First-principles data

[r2SCAN+rVV10] Ir-In compound IrIn₆ (space group No. 123), substitutional copper impurity at the iridium site (Cu_Ir), 1/4 substitution (remark: doubtful): ΔE_sub = 0.67 eV
[rVV10] zinc thioindate (space group No. 160), 2D sheet, 2-layer-thick film: energy of cleavage = 0.61 J m-2